DFT results

matlockite-type gadolinium oxychloride(100) surface, 9.7 Å film by r2SCAN meta-GGA -> net magnetization 2.33 μB per atom
Ga6FeY2, (111)-oriented film, about 15 Å thick (on the ordered crystal's own axes), with In for the outermost Ga by DFT-LDA -> net magnetization 0.22 μB per atom
PdTa8, (100)-oriented film, about 10 Å thick, with V for the outermost Ta by DFT (PBEsol) -> net magnetization 0.45 μB per atom
Co5Ir4, (110)-oriented film, about 11 Å thick ({100} on the underlying cubic axes), with Ni for the outermost Co by DFT (PBEsol) -> net magnetization 0.49 μB per atom
Co2ZrP2, (100)-oriented film, about 7 Å thick (on the ordered crystal's own axes) by r2SCAN meta-GGA -> net magnetization 0.37 μB per atom
zircon-type samarium chromate(V) by DFT (PBEsol) -> net magnetization 1.00 μB per atom
FeNi, (110)-oriented film, about 9 Å thick ({100} on the underlying cubic axes) by WC -> net magnetization 1.67 μB per atom
CoVO4 [Cmcm], (100) surface, 8.1 Å film by DFT (PBEsol) (remark: doubtful) -> net magnetization 0.19 μB per atom
Ni2PtCo2, (10-11)-oriented film, about 9 Å thick (on the ordered crystal's own axes), with Pd for the outermost Co by DFT-LDA -> net magnetization 0.86 μB per atom
YRuO3 [Pnma], (100) surface, 11.6 Å film by r2SCAN meta-GGA -> net magnetization 0.20 μB per atom
neodymium dioxide(010) surface [C2/m], 8.0 Å film by DFT (PBEsol) -> net magnetization 1.00 μB per atom
Ni3Fe7, (100)-oriented film, about 13 Å thick ({110} on the underlying cubic axes), with Mn for the outermost Fe by DFT (PBEsol) -> net magnetization 2.01 μB per atom
AuNiPd2 [R-3m] by r²SCAN+rVV10 -> net magnetization 0.39 μB per atom
RuFeRhGa [F-43m] by r2SCAN meta-GGA -> net magnetization 1.05 μB per atom
Pt6Rh3CoLa2 [C2/m] by r2SCAN meta-GGA (remark: not the ground state) -> net magnetization 0.16 μB per atom
Co3Fe2, (0001)-oriented film, about 10 Å thick ({111} on the underlying cubic axes) by HSE06 hybrid DFT (remark: not the ground state) -> net magnetization 2.24 μB per atom
CeCu2In [Fm-3m], (110) surface, 9.4 Å film by BEEF-vdW -> net magnetization 0.19 μB per atom
Rh5Fe4Mg(110) surface [P4/mmm], 4.2 Å film by r2SCAN meta-GGA -> net magnetization 1.80 μB per atom
PtFe2(001) surface [I4_1/amd], 11.3 Å film by DFT (PBEsol) -> net magnetization 1.97 μB per atom
manganese(II) selenide(11-20) surface [P6_3/mmc], 5.6 Å film by DFT (PBEsol) (remark: not the ground state) -> net magnetization 2.00 μB per atom
AlFeMnW(110) surface [F-43m], 8.2 Å film by r2SCAN meta-GGA (remark: doubtful) -> net magnetization 0.53 μB per atom
In2IrO6(001) surface [P4_2/mnm], 9.8 Å film by HSE06 hybrid DFT -> net magnetization 0.33 μB per atom
Al2VO5 [Cmcm], (001) surface, 14.3 Å film by DFT (PBEsol) -> net magnetization 0.12 μB per atom
Mn3LaGe2(10-10) surface [P6_3/mmc], 10.5 Å film by r2SCAN meta-GGA (remark: doubtful: the cell isn't fully relaxed) -> net magnetization 1.90 μB per atom